Simulation summary

formula; symmetry; case; functional; remark; result
HfRu2In; P4/mmm, #123; neutral In-on-Hf antisite (In_Hf), 32-atom simulation cell; r2SCAN; -; electronic DOS in a window of about ±0.4 eV centered on the Fermi energy 0.647 states/eV per atom
TaMoC2; P2, #3; -; PBEsol; -; "electronic DOS in a window of about ±0.4 eV centered on the Fermi energy 0.582 states/eV per atom; shear modulus (VRH average) 185.9 GPa; Hill-averaged Young's modulus 471.3 GPa; Poisson's ratio ν_H in the Hill approximation 0.268; polycrystalline longitudinal sound velocity 7.092 km s⁻¹; speed of sound (shear waves, polycrystal) 3.994 km s⁻¹"
europium(III) phosphate (EuPO4); P21/c, #14; neutral O vacancy defect (Vac_O) (site 4 of 4), 24-atom simulation cell; HSE06; doubtful: the run may have ended in a false, metastable or unconverged electronic or spin state; "electronic DOS in a window of about ±0.4 eV centered on the Fermi energy 0.231 states/eV per atom; largest local magnetic moment (spin contribution) 6.261 μ_B"
Y4FeGe8; Pmm2, #25; -; r²SCAN+rVV10; -; "electronic DOS in a window of about ±0.4 eV centered on the Fermi energy 0.411 states/eV per atom; DOS spin polarization near E_F -16.24 %; largest local magnetic moment (spin contribution) 2.144 μ_B"
MnCo3Ga2; Cmmm, #65; neutral Ga-on-Mn antisite (Ga_Mn), 24-atom simulation cell; PBEsol; -; "electronic DOS in a window of about ±0.4 eV centered on the Fermi energy 0.618 states/eV per atom; DOS spin polarization near E_F 32.15 %; net magnetic moment of the simulation cell (spin only) 13.77 μ_B; largest local magnetic moment (spin contribution) 2.933 μ_B"
MgLa2Y; I-4m2, #119; neutral La vacancy defect (Vac_La) (site 1 of 2), 36-atom simulation cell; r2SCAN; -; electronic DOS in a window of about ±0.4 eV centered on the Fermi energy 1.416 states/eV per atom
TlIrCrO6; P312, #149; neutral interstitial Cu atom (Cu_i), 27-atom simulation cell; LDA; -; "electronic DOS in a window of about ±0.4 eV centered on the Fermi energy 0.603 states/eV per atom; DOS spin polarization near E_F 36.24 %; net magnetic moment of the simulation cell (spin only) 1.46 μ_B; largest local magnetic moment (spin contribution) 1.364 μ_B"
Nb2W2CN3; P3m1, #156; -; PBEsol; -; electronic DOS in a window of about ±0.4 eV centered on the Fermi energy 0.268 states/eV per atom
NbGe2; P6422; -; HSE06; -; electronic DOS in a window of about ±0.4 eV centered on the Fermi energy 0.288 states/eV per atom
Pt3Ge4; C2/m, #12; -; r2SCAN; -; electronic DOS in a window of about ±0.4 eV centered on the Fermi energy 0.305 states/eV per atom
HfZr2NbN4; R-3m, #166; C substitutional on N (C_N) (next to 3 Hf and 3 Zr), dopant: C, 6.25%; r²SCAN+SOC; -; electronic DOS in a window of about ±0.4 eV centered on the Fermi energy 0.295 states/eV per atom
AgCu2SnSe4; I-42m, #121; -; LDA; -; electronic DOS in a window of about ±0.4 eV centered on the Fermi energy 0.513 states/eV per atom